{"formula": "monoclinic ZrO2", "sg": "P21/c", "case": "Nb on Zr's site next to Y on Zr's site, charge -1, spin 1/2, about C1 symmetry, nucleus: Zr with 7 O at 2.05 to 2.28 Å, 3.42 Å from the atom with the most spin", "xc": "DD-PBE0 on HSE06 geometries", "remark": "hardly checked against measurements for such a metal; the isotropic part is numerically unsure by about 3 MHz; the isotropic part lacks core polarization", "isotropic ⁹¹Zr hyperfine coupling a [MHz]": -11.2}